[r2SCAN on HSE06 geometries] diamond (carbon), pair made of a substitutional Sn dopant and a substitutional O dopant (SnC–OC), charge -1, spin 1/2, about C1 symmetry, nucleus: C with 3 C at 1.48 to 1.54 Å and 1 Sn at 2.22 Å, 2.97 Å from the atom with the most spin (remark: in a test radical the isotropic part was over 25% off the all-electron value): isotropic HFCC for ¹³C = 27.6 MHz, axial component b of the carbon-13 hyperfine tensor (A∥ = a + 2b) = 5.15 MHz
[DD-PBE0 on HSE06 geometries] 4H-silicon carbide, pair made of a Ti-on-Si substitution and a S-on-C substitution (TiSi–SC), 4H polytype, charge 0, spin 1, on the quasi-cubic site of C and the quasi-cubic site of Si, about C3v symmetry, nucleus: C with 3 Si at 1.81 to 1.83 Å and 1 Ti at 2.06 Å, 2.06 Å from the atom with the most spin, mean of 3 alike: isotropic HFCC for ¹³C = -6.36 MHz, axial component b of the carbon-13 hyperfine tensor (A∥ = a + 2b) = 1.38 MHz, Voronoi atomic spin population ρ = 0.038 electrons